PET-MAD-S 1.6 (machine-learned potential) run on GaInAsSb (space group P3m1) (remark: without LO-TO splitting) finished: maximum zone-center phonon frequency (no LO-TO splitting) = 261 cm-1
r²SCAN run on Cs5CuSbAs (space group R3m, #160) (remark: without LO-TO splitting) finished: maximum zone-center phonon frequency (no LO-TO splitting) = 258 cm-1
GGA-PBEsol run on TaNi3Al2 (space group P4/mmm) (remark: without LO-TO splitting) finished: maximum zone-center phonon frequency (no LO-TO splitting) = 346 cm-1
r²SCAN run on LaHS2 (space group P21/m), -2% uniaxial strain along [100] (remark: without LO-TO splitting) finished: maximum zone-center phonon frequency (no LO-TO splitting) = 2677 cm-1
r²SCAN run on Ag3AsO4 (space group P-43n), +3% biaxial strain in the (001) plane (remark: without LO-TO splitting) finished: maximum zone-center phonon frequency (no LO-TO splitting) = 768 cm-1
GGA-PBEsol run on Mg2Cd3S3Se2 (space group R3m, #160), (0001)-plane biaxial strain: -3% (remark: without LO-TO splitting) finished: maximum zone-center phonon frequency (no LO-TO splitting) = 368 cm-1
GGA-PBEsol run on strontium silver silicide (Sr2AgSi) (space group Amm2, #38) (remark: without LO-TO splitting) finished: maximum zone-center phonon frequency (no LO-TO splitting) = 267 cm-1
HSE run on intermetallic BaHfBi2 (space group R-3m, #166), (0001)-plane biaxial strain: -1% (remark: without LO-TO splitting) finished: maximum zone-center phonon frequency (no LO-TO splitting) = 130 cm-1
PET-OMat-S (machine-learned potential) run on KScSSe (space group P3m1, #156) (remark: without LO-TO splitting) finished: maximum zone-center phonon frequency (no LO-TO splitting) = 305 cm-1
PET-OMat-S (machine-learned potential) run on tetragonal Mo2N (remark: without LO-TO splitting) finished: maximum zone-center phonon frequency (no LO-TO splitting) = 502 cm-1
GGA-PBEsol run on nickel tin antimonide (Ni5SnSb) (space group P4/mmm, #123) (remark: without LO-TO splitting) finished: maximum zone-center phonon frequency (no LO-TO splitting) = 262 cm-1
HSEsol run on intermetallic Mg2La2Pd (space group I4/mmm, #139) (remark: without LO-TO splitting) finished: maximum zone-center phonon frequency (no LO-TO splitting) = 223 cm-1
r²SCAN run on Sr2IrRuFe2Ge4 (space group C222, #21) (remark: doubtful; without LO-TO splitting) finished: maximum zone-center phonon frequency (no LO-TO splitting) = 253 cm-1
r2SCAN+D3(BJ)-ATM run on strontium magnesium selenide (SrMgSe4) (space group I222, #23) (remark: without LO-TO splitting) finished: maximum zone-center phonon frequency (no LO-TO splitting) = 251 cm-1
MACE-MPA-0 (machine-learned potential) run on magnesium vanadium oxide (Mg2VO4) (space group C2/m, #12) (remark: without LO-TO splitting) finished: maximum zone-center phonon frequency (no LO-TO splitting) = 697 cm-1
HSE run on lithium cadmium tin bromide (Li2CdSnBr6) (space group R3, #146), +1.5% biaxial strain parallel to (10-10), zero out-of-plane strain (remark: without LO-TO splitting) finished: maximum zone-center phonon frequency (no LO-TO splitting) = 208 cm-1